[HSE06+BSE] CdMg₅S₆(010) in C2/m, 5.5 Å film: Eb^exc of the direct-exciton ground state = 0.732 eV
[EV93] Cs3BAs2 in C2/c: calculated energy band gap = 1.95 eV [expt.: Cs3BAs2 (monoclinic): band gap 1.8 eV (single crystal)]